Computed values

Formula & Case & Method & Remark & Average bond length at the Mg sites [Å] & Shortest Mg–X bond (X = any bonded atom) [Å] & Mg effective coordination number & Maximum atomic displacement of Mg relative to its ideal position [Å] & Average bond length at the Hf sites [Å] & Shortest Hf–X bond (X = any bonded atom) [Å] \\
\hline
rock-salt MgO with 1 Hf for Mg and 1 Mg vacancy in 16 formula units & lowest arrangement found, stress-free, space group I4/mmm & r2SCAN+rVV10 & not checked against measurements & 2.099 & 1.973 & 5.8 & 0.14 & 2.064 & 2.037 \\